Computed values

DFT (LDA) predicts that zinc-blende-type Al$_{0.67}$Sc$_{0.33}$N alloyed with Ca and Hf at cation fractions of 8.33% and 8.33%, respectively (cell and ions relaxed to zero stress, single Al$_{24}$Sc$_{16}$Hf$_4$Ca$_4$N$_{48}$ SQS cell) (remark: not checked against measurements) has a lattice constant a of 4.606 Å.
HSE06-D3(BJ)//r²SCAN+rVV10 gives the etch step (*N)3Si(NH2) + HF(g) + HF(g) → (*N)3SiF + HF(g) + NH3(g) (HF replacing NH2, with a second HF as the proton's relay) on (10$\bar{1}$0) face of beta-Si$_3$N$_4$ carrying 4.5 NH$_2$ and 4.5 NH groups per square nanometer (1.32 nm² surface cell) (remark: r2SCAN+rVV10 missed its lab check on barriers; a higher saddle may lie on the way; the saddle covers only a later part of the step; the saddle covers only part of the step) a reaction barrier measured from the adsorbed initial state of 1.14 eV, an E(TS) − E(separated reactants) of -0.71 eV and a reverse barrier from the adsorbed products of 1.08 eV.
r²SCAN+rVV10 predicts that the reaction CoCl2(CO)2* + 2 H* (on O) → Co vacancy holding 2 H + CoCl2(CO)2(g) at a top Co atom (originally bonded to 5 O) on bare CoO(100) (1.42 nm² cell) (remark: not checked against measurements; a state is an ion pair, not a neutral adsorbed molecule; a state may be metastable; a structure isn't fully relaxed; another spin state is close in energy; its electronic state is in doubt) has a desorption energy of the volatile etch product of 3.11 eV.
PBE0-D3(BJ)/SMD//B3LYP-D4 with 12 explicit outer waters predicts that the aqueous equilibrium [V(H2O)6]³⁺ + SO4²⁻ ⇌ [V(SO4)(H2O)5]⁺ + H2O (ligand, in any protonation state: sulfate) (remark: the same calculation in ωB97M-V/SMD missed its lab check; the method's mean absolute error on like measurements is 3.3 log units) has a log10 K$_{assoc}$ at T = 25 °C of 7.0.